monoclinic HfO2 (P21/c), nearest-neighbor Sc(Hf)–C(O) pair, ground-state structure at each charge state q
functional: HSE06
remark: the supercell may bias an open shell's anisotropy; not checked against measurements
ΔE_form at ε_vol = -1.5% (hydrostatic), q = +2, EF at VBM: -51 meV
ΔE_form at ε_vol = +1.5% (hydrostatic), q = +2, EF at VBM: 15 meV
formation energy at -2% (001) biaxial strain relative to the unstrained crystal, charge state +2, Fermi level at the valence band maximum: -32 meV
formation energy at +2% (001) biaxial strain relative to the unstrained crystal, charge state +2, Fermi level at the valence band maximum: -160 meV
strain-induced shift in formation energy for charge state q = +2 with EF at the valence band maximum, uniaxial stress along [100], ε = -1%: -27 meV
strain-induced shift in formation energy for charge state q = +2 with EF at the valence band maximum, uniaxial stress along [100], ε = +1%: 17 meV